Within r²SCAN, an O atom (bonded to 1 Ga and 2 Zn; 3.01 Å from the defect) at interstitial H (charge +1; as a hydroxyl; nearest metals Zn at 2.3 Å, Ga at 2.4 Å, In at 2.5 Å, In at 2.8 Å and Zn at 3.0 Å) in a-InGaZnO₄ (cooling rate 3 K/ps) (remark: such values missed their lab check; a learned potential made the glass; includes a lasting rearrangement of the glass) is found to have a ¹⁷O quadrupole coupling constant (C_Q) of 4.89 MHz and a quadrupolar asymmetry parameter η_Q of 0.13.

one H₂ molecule on unsupported monolayer h-BN containing a four-vacancy cluster (one N site and its three first neighbors) with substitutional O at its 6 edge sites was studied in transition-state theory on RPBE-D3(0) on r²SCAN+rVV10 geometries (remark: not checked against measurements; rough, by a factor of ten or more; no tunnelling), where its decadic logarithm of the sheet penetration rate (s⁻¹ per opening, from free gas at 1 bar, 25 °C) equals 1.0 and its decadic logarithm of the sheet penetration rate (s⁻¹ per opening, from free gas at 1 bar, 400 °C) equals 4.7.

the reaction CN* → C* + N* on Ir(211) was studied in harmonic transition-state theory on r²SCAN+rVV10//rev-vdW-DF2 (remark: the same calculation in rev-vdW-DF2 missed its lab check on barriers), where its log₁₀ of the forward rate constant k_f (s⁻¹) at 200 °C equals 0.5, its log₁₀ of the forward rate constant k_f (s⁻¹) at 300 °C equals 2.7, its log₁₀ of the forward rate constant k_f (s⁻¹) at 400 °C equals 4.2 and its 300 °C reverse rate constant per site at unit coverages, log10(k/s⁻¹) equals 0.9.

Within harmonic transition-state theory on rev-vdW-DF2, the conversion of Mo(NH₂)Cl* and H* to Mo(NH₂)* and HCl* on the mixed Mo–N termination of β-Mo₂N(001) (remark: this method missed its lab check on barriers; the saddle is only one stage's, and another may be higher; DFT didn't follow the whole path) is found to have a 300 °C reverse rate constant per site at unit coverages, log10(k/s⁻¹) of 9.9.

A C atom (bonded to H, C and S, and to Ru of the surface) of intact adsorbed thiophene on 0.25 ML O(hcp)/Ru(0001)-(2×2) (coverage 0.99 per nm²) was studied in r²SCAN+rVV10 (remark: partly dissociated, with a bond stretched by over 18%; a bond of the surface opens), where its interatomic distance between bonded C and H atoms equals 1.09 Å, its d(C–C) equals 1.46 Å, its interatomic distance between bonded C and S atoms equals 1.80 Å, its length of the C-Ru bond to the substrate equals 2.16 Å and its height above the topmost non-hydrogen atom of the adsorbate-free surface equals 0.9 Å.

Within ωB97M-V/C-PCM//B3LYP-D4, Si-Si scission by F⁻(aq) (Si model cluster: Si(OH)F₂-SiH₃) (3 further explicit waters, etchant at 1 mol/L, associative path) (remark: this method missed its lab check; in ωB97M-V/SMD it lies below a neighboring minimum, so is no barrier from that side) is found to have a ΔG_TS1 relative to the sum of the isolated reactants (Si–F bond making, T = 25 °C) of 11.8 kJ/mol.

the reaction Mo((CH3)3CN)2(N(CH3)2)2* → Mo(CH3C(CH2)(CH3)N)((CH3)3CN)(N(CH3)2)2* + H* on Mo(321) was studied in rev-vdW-DF2 (remark: this method puts whole depositions too far uphill), where its surface reaction energy ΔE, each adsorbate in its own cell equals -1.21 eV.

Within scalar-relativistic CCSD(T), an isolated pair of neutral C and Y atoms (lowest electronic state found, relative to the separate atoms) (remark: not checked against measurements) is found to have an interatomic potential energy U(r) at r = 0.9 Å of 65.21 eV, an interatomic potential energy U(r) at r = 1 Å of 38.33 eV, an interatomic potential energy U(r) at r = 1.1 Å of 22.54 eV, an interatomic potential energy U(r) at r = 1.2 Å of 12.18 eV, an interatomic potential energy U(r) at r = 1.3 Å of 6.154 eV and an interatomic potential energy U(r) at r = 1.4 Å of 2.407 eV.

A H interstitial defect in Al₃N₄Y (Cm, no. 8) (an ordered alloy) was studied in r²SCAN with HSE06 band edges (remark: a lower state may be missing), where its most positive stable charge equals 1 e and its lower limit of the stable charge states equals -1 e.

An H atom (neighbours In at 1.75 Å (which has 3 O); nearest O at 2.56 and 2.70 Å) at an O vacancy holding one H (charge -1; as H on metal; the missing O was bonded to 3 In and 1 Ga; nearest metals In at 2.2 Å, In at 2.2 Å, Ga at 2.6 Å, In at 2.9 Å and In at 3.0 Å) in amorphous indium gallium zinc oxide with an atomic ratio of In:Ga:Zn = 4:1:1 was studied in HSE06 on r²SCAN geometries (remark: such values missed their lab check, which had only other elements; a learned potential made the glass; metals trap two of the electrons, and in HSE06 such forms are almost never as stable as charge +1; includes a lasting rearrangement of the glass), where its ²H NMR quadrupolar coupling parameter C_Q equals 0.061 MHz and its quadrupolar asymmetry parameter η_Q equals 0.15.

an AbA BcB CaC AbA homostructure of 4 WS₂ monolayers (sites lettered from the bottom, anions in capitals) was studied in HSE06-D3(BJ) on r²SCAN+rVV10 geometries (remark: not checked against measurements), where its electrostatic potential difference (vacuum above minus vacuum below) equals -145.4 mV and its 2D polarization P_z (+z upward, normal to the layers) equals -1.287 pC/m.

Within PBEsol on r²SCAN+rVV10 geometries, a self-supporting (100)-cut sheet of tetragonal anatase (I41/amd) TiO₂ made up of 8 layers of cations (2×1 cell, with 7 H2O taken up on each face per 72 Å² cell) (remark: not checked against measurements; these methods wrongly put other TiO2 phases below rutile) is found to have a relative energy (bulk P42/mnm rutile plus free H₂O at 0 K taken as zero) of -245.9 meV per cation and a bulk energy of the corresponding polymorph with respect to rutile (P42/mnm) of -63.4 meV per cation.

Within HSE06-D3(BJ) on r²SCAN+rVV10 geometries, a bilayer of WSSe (Se-W-S from the bottom) on MoSSe (Se-Mo-S from the bottom) midway between AbA BaB and AbA CbC stacking (sites lettered from the bottom, anions in capitals, strained to a common lattice) (remark: not checked against measurements; sensitive to the layer spacing, which this method didn't relax) is found to have an E − E(AbA BaB) of 35.37 meV per unit cell.

Within optB86b-vdW, an α-In₂Se₃ homobilayer (both tetrahedrally coordinated sides at the outer surfaces) switching from AbBcA BaCcB to AbBcA CbAaC by interlayer sliding (sites lettered from the bottom, anions in capitals) (remark: not checked against measurements; a layer's own planes slip at some shifts, so it may keep its form only by symmetry; sensitive to the choice of valence shells) is found to have a Frenkel-Kontorova shear soliton energy of 0.685 eV/nm, a tensile DW energy (FK model) of 1.246 eV/nm and a tensile domain wall thickness in the FK model of 5.81 nm.

the appearance of F⁺ from gaseous GaFCl under electron impact (co-products: GaCl + 2 e⁻) was studied in CCSD(T)//ωB97X-D3(BJ) (remark: not checked against measurements), where its E_th (thermochemical, 0 K) equals 20.40 eV.

Within HSE06 on r²SCAN geometries, an O atom (bonded to 4 Zn; 3.17 Å from the defect) at interstitial H (charge +1; as a hydroxyl; nearest metals Zn at 2.3 Å, Ga at 2.4 Å, Ga at 2.8 Å, Zn at 3.0 Å and Zn at 3.1 Å) in amorphous oxide of Ga and Zn in the atomic ratio 1:2 (remark: such values missed their lab check; a learned potential made the glass; includes a lasting rearrangement of the glass) is found to have a ¹⁷O quadrupole coupling constant (C_Q) of -1.57 MHz.

Adsorbed S* on the (111) facet of platinum (Fm3̄m, no. 225) (unreconstructed, with the B step (close-packed, with a triangular microfacet), on the vicinal (332) surface with terraces 12.8 Å wide, one S per 8.3 Å of step, with S in the terrace's middle, in an hcp hollow, bonded to 3 Pt of the terrace) was studied in GGA-PBEsol (remark: not checked against measurements; on a coarse k-mesh; may be a saddle), where its relative energy ΔE with respect to the preferred site in the middle of the terrace equals 0.18 eV.

Within r²SCAN, carbon (Fd3̄m, no. 227) (in compression along [100], other stresses relaxed) (remark: on a k-mesh that may miss the band edges) is found to have a calculated energy gap E_g when compressively strained by 0% of 4.36 eV, a calculated energy gap E_g when compressively strained by 0.8% of 4.13 eV, a calculated energy gap E_g when compressively strained by 2% of 3.79 eV, a calculated energy gap E_g when compressively strained by 4% of 3.19 eV, a calculated energy gap E_g when compressively strained by 6% of 2.58 eV and a calculated energy gap E_g when compressively strained by 8% of 1.93 eV.

The reaction C4H9S* + H2O → BuSH + OH* at a full inhibitor layer of butanethiol (bound by BuSH + OH* → C4H9S* + H2O; 4.1 per nm²) on a-WO₃ with 4.1 OH/nm² (W native oxide model) (1.46 nm² cell) was studied in r²SCAN+rVV10 (remark: this method missed its lab check on layers' densities and losses; an approximate top, which may be no true saddle; one patch of a glass that a learned potential made), where its activation energy E_a referenced to the adsorbed state equals 1.46 eV and its TS energy relative to separated reactants equals 0.94 eV.

Within PBEsol + Boltzmann transport with a constant mean free path, BC₃Lu₃ (Cmcm, no. 63) (r2SCAN structure, axes a < b < c) (remark: the same calculation in r2SCAN missed its lab check) is found to have a low-field ordinary Hall constant at 295 K for a field applied along the a direction (positive if hole-like) of -13.9 ×10⁻¹⁰ m³/C, an ordinary Hall effect (OHE) coefficient in a weak b-axis magnetic field at 295 K (negative for electrons) of -12.2 ×10⁻¹⁰ m³/C, a low-field ordinary Hall coefficient R_H at 295 K for B ∥ c of 18.5 ×10⁻¹⁰ m³/C and an ordinary ⟨R_H⟩ (295 K, B → 0, orientation average) of -2.54 ×10⁻¹⁰ m³/C.

Within HSE, Al on Hf's site in monoclinic HfO2 (P21/c) (charge +1, spin 1, about C1 symmetry, nucleus: O with 1 Al at 2.10 Å and 2 Hf at 2.25 to 2.36 Å, with the most spin) (remark: a lower, rearranged state exists) is found to have a principal component of A(¹⁷O) with the smallest absolute value of 32.4 MHz, a principal component of A(¹⁷O) with the second-largest magnitude of 39.7 MHz, a largest-magnitude principal value of the ¹⁷O hyperfine tensor of -153 MHz and a core-polarization contribution to the ¹⁷O isotropic hyperfine coupling constant of 56.9 MHz.

a neutral P atom interacting with a second neutral P atom in vacuum (lowest electronic state found, relative to the separate atoms) was studied in scalar-relativistic Hartree-Fock (remark: not checked against measurements), where its interatomic potential energy U(r) at r = 0.9 Å equals 94.89 eV, its interatomic potential energy U(r) at r = 1 Å equals 64.61 eV, its interatomic potential energy U(r) at r = 1.1 Å equals 42.75 eV, its interatomic potential energy U(r) at r = 1.2 Å equals 26.75 eV, its interatomic potential energy U(r) at r = 1.3 Å equals 15.52 eV and its interatomic potential energy U(r) at r = 1.4 Å equals 8.019 eV.

The reaction HfCl4 → HfCl3* + Cl* at a full inhibitor layer of butanal (bound by butanal → C4H7O* + ½ H2; 4.0 per nm²), less one molecule per cell, on clean W(110) (1.48 nm² cell, gas at 10 Pa) was studied in transition-state theory on optB88-vdW//r²SCAN+rVV10 (remark: not checked against measurements; with estimated vibrations), where its log10 of the surface reaction rate constant relative to the adsorbed state, k in s⁻¹, T = 250 °C equals 11.9.

Within r²SCAN, an O atom (bonded to 2 In and 3 Zn; 3.88 Å from the defect) at interstitial H (charge -1; as a hydroxyl; nearest metals In at 2.6 Å, Zn at 2.7 Å, In at 2.8 Å, Zn at 2.8 Å and Zn at 2.9 Å) in amorphous oxide of In and Zn in the atomic ratio 1:2 (remark: such values missed their lab check; a learned potential made the glass; metals trap two of the electrons, and in HSE06 such forms are almost never as stable as charge +1; includes a lasting rearrangement of the glass) is found to have a ¹⁷O quadrupole coupling constant (C_Q) of -3.18 MHz and a quadrupolar asymmetry parameter η_Q of 0.74.

Within r²SCAN+rVV10, a C atom (in C4H8O; bonded to H, O and C, and to C of the surface) of reacted butanal (turned into C5H11O (with CH3 from the slab, on Si)) on amorphous SiO2 with 4.1 Si-CH3 per nm² (coverage 0.69 per nm²) (remark: one small patch, and a learned potential made the glass; other products may be lower) is found to have an interatomic distance between bonded C and H atoms of 1.09 Å, an interatomic distance between bonded C and O atoms of 1.45 Å, a d(C–C) of 1.52 Å, a d(C_ads–C_surf) of 1.52 Å and a height above the topmost non-hydrogen atom of the adsorbate-free surface of -1.1 Å.

cyclo[CH(SiI₃)CHCHCHCH]* → cyclo[CH(SiI₂)CHCHCHCH]* + I* on Co/Si-terminated CoSi(100) was studied in r²SCAN+rVV10//rev-vdW-DF2 (remark: not checked against measurements; a bond is so stretched that an adsorbate may be little more than its pieces; the slab's lower magnetic state isn't used), where its surface reaction energy ΔE, each adsorbate in its own cell equals -2.22 eV.

Within ωB97X-D3(BJ), gaseous MoCl2(OH) (name: dichloro(hydroxo)molybdenum) is found to have a zero-point energy E_ZP of 0.429 eV, a smallest harmonic wavenumber of 94 cm-1 and a highest harmonic vibrational frequency of 3833 cm-1.

A F–N defect pair (F_O–N_O) in monoclinic zirconia (P2₁/c, no. 14) (charge 0, on the O site with 3 Zr at 2.05 to 2.16 Å and the O site with 4 Zr at 2.15 to 2.27 Å, atom: Zr with 5 O at 2.06 to 2.26 Å, 1 N at 2.12 Å and 1 F at 2.32 Å, 2.1 Å from the defect) was studied in PBEsol ΔSCF on r²SCAN geometries (remark: such values missed their lab check, which had only other elements), where its Zr 3d core-level shift relative to the perfect crystal equals -0.26 eV.

Randomly distributed Ta vacancies in tantalum trialuminide (I4/mmm, no. 139) (D022 structure, 6.2 per 100 lattice sites, or 25% of the Ta sites) was studied in GGA-PBEsol, where its density ρ equals 5.82 g cm⁻³ and its volume change relative to the perfect crystal with the same number of lattice sites (uncertainty at least 0.5 percentage points) equals -0.9 %.

Si substituting for Zr at the 180° domain wall on (010) in ferroelectric orthorhombic (Pca2_1) ZrO₂ (with the tetragonal pattern kept and the polar layers in register, charge 0, defect at (0, 0, 0) of the non-polar parent's cell, one defect per 54 Å² of wall, wall moving with oxygen staying in its cation tetrahedron) was studied in LDA on r²SCAN+rVV10 geometries (remark: not checked against measurements; the defect partly reverses its neighbours; the wall slides freely from some places), where its ΔE_barrier for the DW to pass the defect, overall, easier direction equals 1.020 eV and its ΔE_barrier for the DW to pass the defect, overall, harder direction equals 1.020 eV.

the gas-phase reaction Sn(SH)4 → Sn(SH)3 + SH was studied in PBE0-D3(BJ), where its reactant Sn-S distance to the leaving group equals 2.394 Å, its total Wiberg-Mayer bond order to the leaving ligand equals 0.89, its relaxed force constant of the bond that breaks equals 194 N/m, its QTAIM charge of the leaving ligand in the reactant equals -0.41 e and its vertical electronic dissociation energy (unrelaxed fragments) equals 294 kJ/mol.

perovskite potassium tantalate was studied in HSE06 on r²SCAN+rVV10 geometries, where its calculated energy gap equals 3.58 eV. In experiments on it, the band gap is 3.5 eV (perovskite).